First-principles data

At the HSE06//r2SCAN+rVV10 level, the reaction HBr(g) → HBr(surface, split or whole) on initially bare (111)-oriented Cu2O after a surface uptake of 7.3 × 10¹⁴ HBr/cm² (A = 1.24 nm² per surface cell) (remark: not checked against measurements; a rebuilt layer, which a real surface needn't reach) shows a mean reaction energy (from zero up to this coverage) of -1.62 eV and a mean reaction energy (from 4.8 per nm² up to this coverage) of -1.33 eV. According to (RPA+rSE)@PBEsol//r2SCAN+rVV10, the reaction HF(g) → HF(surface, split or whole) on diamond(111), with one H on each top C atom, after adsorbing 2.3 HF per nm² (0.88 nm² cell) (remark: r2SCAN+rVV10 missed its lab check on metals; a rebuilt layer, which a real surface needn't reach) has a mean reaction energy (from zero up to this coverage) of 1.05 eV. At the rev-vdW-DF2//r2SCAN+rVV10 level, the reaction NH3(g) → N(surface) + 3/2 H2(g) on initially unpassivated tungsten (110) surface with nitrogen adsorbed to an areal density of 3.5 atoms/nm² (A = 0.85 nm² per surface cell) (remark: r2SCAN+rVV10 missed its lab check) shows a mean reaction energy (from zero up to this coverage) of -1.23 eV. At the rev-vdW-DF2//r2SCAN+rVV10 level, the reaction HCl(g) → HCl(surface, split or whole) on initially bare hexagonal La2O3(0001) after adsorption of 0.8 HCl per nm² (A = 1.20 nm² per surface cell) (remark: not checked against measurements) shows a mean reaction energy (from zero up to this coverage) of -1.71 eV. At the rev-vdW-DF2//r2SCAN+rVV10 level, the reaction O(g) → O(surface) on initially bare GaAs(110), after adsorbing 17.7 O per nm² (1.35 nm² cell) (remark: r2SCAN+rVV10 missed its lab check on metals; a rebuilt layer, which a real surface needn't reach) shows a mean reaction energy (from zero up to this coverage) of -5.46 eV. At the HSE06//r2SCAN+rVV10 level, the reaction O(surface) + 2 HF(g) → 2 F(surface) + H2O(g) on initially pristine α-Al2O3(1-102) after substitution of 2 F for each of 8.2 O atoms per nm² (A = 1.22 nm² per surface cell) (remark: not checked against measurements; a rebuilt layer, which a real surface needn't reach) shows a mean reaction energy (from zero up to this coverage) of -1.99 eV and a mean reaction energy (from 6.6 per nm² up to this coverage) of -1.92 eV. According to RPA@PBEsol//r2SCAN+rVV10, the reaction HF(g) → HF(surface, split or whole) on rearranged bare β-Si3N4(0001) after HF adsorption to a coverage of 4.7 nm⁻² (A = 1.50 nm² per surface cell) (remark: not checked against measurements; a rebuilt layer, which a real surface needn't reach; its edge-sharing tetrahedra may be unusually reactive) has a mean reaction energy (from zero up to this coverage) of -3.94 eV. According to r2SCAN+rVV10, the reaction HF(g) → F(surface) + 1/2 H2(g) on initially bare Si(111), with adatoms and rest atoms (2×2), after adsorbing 7.8 F per nm² (1.53 nm² cell) (remark: this method missed its lab check on metals; a rebuilt layer, which a real surface needn't reach) has a mean reaction energy (from zero up to this coverage) of -1.92 eV. According to rev-vdW-DF2//r2SCAN+rVV10, the reaction O(surface) + F2(g) → 2 F(surface) + 1/2 O2(g) on clean rutile SnO2(110) surface after O → 2 F exchange at 3.1 O sites per nm² (A = 1.29 nm² per surface cell) (remark: not checked against measurements; sensitive to the slab's thickness) has a mean reaction energy (from zero up to this coverage) of -4.64 eV. At the RPBE//r2SCAN+rVV10 level, the reaction N(surface) + 3/2 Cl2(g) → 3 Cl(surface) + 1/2 N2(g) on initially bare VN(100), after replacing 1.5 N per nm² by 3 Cl each (0.67 nm² cell) (remark: not checked against measurements; its electronic state is in doubt) shows a mean reaction energy (from zero up to this coverage) of -3.61 eV. According to RPBE//r2SCAN+rVV10, the reaction O(surface) + 2 HF(g) → 2 F(surface) + H2O(g) on fluorinated anatase-phase TiO2(001) with 4.7 nm⁻² of terminal F, after replacing 3.1 nm⁻² O by 2 F each (A = 1.28 nm² per surface cell) (remark: not checked against measurements; a rebuilt layer, which a real surface needn't reach) has a mean reaction energy (from zero up to this coverage) of -0.81 eV and a mean reaction energy (from 2.3 per nm² up to this coverage) of -0.98 eV. At the rev-vdW-DF2//r2SCAN+rVV10 level, the reaction H2O(g) → O(surface) + H2(g) on Ge(111), with one H on each top Ge atom, after adsorbing 7.2 O per nm² (1.25 nm² cell) (remark: r2SCAN+rVV10 missed its lab check on metals) shows a mean reaction energy (from zero up to this coverage) of -0.11 eV. According to r2SCAN+rVV10, the reaction H2O(g) → O(surface) + H2(g) on initially bare Si-Co-Si-trilayer-terminated CoSi2(111) after adsorption of 8.2 O per nm² (A = 1.10 nm² per surface cell) (remark: not checked against measurements; a rebuilt layer, which a real surface needn't reach) has a mean reaction energy (from zero up to this coverage) of -1.40 eV. At the rev-vdW-DF2//r2SCAN+rVV10 level, the reaction 1/2 O2(g) → O(surface) on initially unpassivated tantalum (110) surface with oxygen adsorbed to an areal density of 1.1 atoms/nm² (A = 0.92 nm² per surface cell) (remark: r2SCAN+rVV10 missed its lab check) shows a mean reaction energy (from zero up to this coverage) of -5.03 eV. According to HSE06//r2SCAN+rVV10, the reaction N(surface) + 3 HF(g) → 3 F(surface) + NH3(g) on GaN (10-10) slab with every top Ga bonded to one F and every top N to one H, after 2.0 N/nm² were exchanged, each N for 3 F (A = 0.99 nm² per surface cell) (remark: not checked against measurements; a rebuilt layer, which a real surface needn't reach) has a mean reaction energy (from zero up to this coverage) of -0.99 eV and a mean reaction energy (from 1.0 per nm² up to this coverage) of -1.43 eV. According to RPBE//r2SCAN+rVV10, the reaction HF(g) → F(surface) + 1/2 H2(g) on 4H-SiC(11-20), clean before adsorbing 11.2 F nm⁻² (A = 1.07 nm² per surface cell) (remark: r2SCAN+rVV10 missed its lab check on metals; a rebuilt layer, which a real surface needn't reach) has a mean reaction energy (from zero up to this coverage) of -1.38 eV. At the RPBE//r2SCAN+rVV10 level, the reaction 1/2 I2(g) → I(surface) on initially unpassivated ruthenium (10-10) surface with iodine adsorbed to an areal density of 1.1 atoms/nm² (A = 0.92 nm² per surface cell) (remark: r2SCAN+rVV10 missed its lab check; r2SCAN+rVV10's magnetism here may be an artefact) shows a mean reaction energy (from zero up to this coverage) of -1.90 eV. According to RPA@PBEsol//r2SCAN+rVV10, the reaction O(surface) + H2S(g) → S(surface) + H2O(g) on initially bare tetragonal SrTiO3(001), SrO-ended, after replacing 7.4 O per nm² by S (A = 1.21 nm² per surface cell) (remark: not checked against measurements; a rebuilt layer, which a real surface needn't reach) has a mean reaction energy (from zero up to this coverage) of -0.27 eV. At the RPBE//r2SCAN+rVV10 level, the reaction O(surface) + 2 HF(g) → 2 F(surface) + H2O(g) on rearranged form of amorphous HfO2 with F, after replacing 2.5 O per nm² by 2 F each (1.20 nm² cell) (remark: not checked against measurements; a rebuilt layer, which a real surface needn't reach; one patch of a glass that a learned potential made; the slab may be too thin) shows a mean reaction energy (from 1.7 per nm² up to this coverage) of -1.17 eV. According to rev-vdW-DF2//r2SCAN+rVV10, the reaction O(surface) + 2 HF(g) → 2 F(surface) + H2O(g) on α-quartz SiO2(0001) with 9.7 F per nm², after replacing 0.7 O per nm² by 2 F each (1.44 nm² cell) (remark: not checked against measurements) has a mean reaction energy (from zero up to this coverage) of -0.64 eV. At the r2SCAN+rVV10 level, the reaction N(g) → N(surface) on initially unpassivated rhodium (111) surface with nitrogen adsorbed to an areal density of 1.3 atoms/nm² (A = 0.75 nm² per surface cell) (remark: this method missed its lab check; its electronic state is in doubt; r2SCAN+rVV10's magnetism here may be an artefact) shows a mean reaction energy (from zero up to this coverage) of -5.39 eV. At the RPBE//r2SCAN+rVV10 level, the reaction HF(g) → F(surface) + 1/2 H2(g) on initially bare Ag(100), after adsorbing 24.1 F per nm² (1.33 nm² cell) (remark: r2SCAN+rVV10 missed its lab check; a rebuilt layer, which a real surface needn't reach) shows a mean reaction energy (from zero up to this coverage) of 0.76 eV. At the rev-vdW-DF2//r2SCAN+rVV10 level, the reaction HBr(g) → Br(surface) + 1/2 H2(g) on initially unpassivated iridium (100) surface with bromine adsorbed to an areal density of 10.2 atoms/nm² (A = 1.18 nm² per surface cell) (remark: r2SCAN+rVV10 missed its lab check) shows a mean reaction energy (from zero up to this coverage) of -1.00 eV. At the rev-vdW-DF2//r2SCAN+rVV10 level, the reaction N(surface) + 3/2 Cl2(g) → 3 Cl(surface) + 1/2 N2(g) on initially clean (100) surface of ZrN after 2.4 N per nm² have each been replaced by 3 Cl (A = 0.84 nm² per surface cell) (remark: not checked against measurements) shows a mean reaction energy (from zero up to this coverage) of -5.57 eV.